We ran rev-vdW-DF2 on the elementary step CC(O)O* + * → CO₂* + C* on Ru(10-15) and found that its C···C distance in the TS, breaking bond is 2.15 Å, its transition-state imaginary-mode wavenumber with immobile slab atoms, sign dropped is 472 1/cm, its net atomic Bader charges summed over the adsorbate in the transition state is -1.22 e and its ZPE correction to E_a,fwd is -0.07 eV.
When the reaction CF3C(O)CCO* → CC(CF3)O* + CO* on Ir(211) is calculated with rev-vdW-DF2, the C···C distance in the TS, breaking bond is 1.97 Å, the transition-state imaginary-mode wavenumber with immobile slab atoms, sign dropped is 471 1/cm, the net atomic Bader charges summed over the adsorbate in the transition state is -0.76 e and the ZPE correction to E_a,fwd is -0.08 eV.